First-principles data

amorphous ternary oxide containing indium and gallium in a mole ratio of 1 to 1, 13 O atoms (those within 4 Å of the defect) at interstitial H (charge -1; as H on metal; nearest metals In at 1.8 Å, Ga at 2.1 Å, In at 2.3 Å, Ga at 3.3 Å and In at 3.4 Å) by r2SCAN (remark: not checked against measurements; a learned potential made the glass; usually not the lowest form at this charge; without the cell's charged background, about 0.2 eV higher per unit of positive charge) => mean initial-state O 1s binding-energy shift (relative to the same atoms without the defect) -0.25 eV
single K atom on a pristine 2D GaS sheet, one monolayer thick and freestanding by rev-vdW-DF2 on r2SCAN+rVV10 geometries (remark: the same calculation in r2SCAN+rVV10 missed its lab check) => binding energy (at its deepest site, against the free atom, positive if bound) 1.15 eV, energy relative to the free atom (at the transition state for passing through) 2.79 eV